First-principles data

Formula & Space group & Method & Remark & Energy of mixing from Si4CGe3 and Sn4CGe3 in the Amm2 structure [meV/atom] \\
\hline
Sn2Si2CGe3 & Amm2 & DFT (PBEsol) & doubtful: the cell and its end members may not have kept one structure & 6.053 \\